HSE12 gives Pb₄STe₂Se (space group C2/m) (remark: doubtful: it includes the strain energy of another functional's geometry) an energy relative to the composition-weighted average of Pb₄SSe₃ and Pb₄STe₃ in their R3̄m forms of 4.589 meV/atom.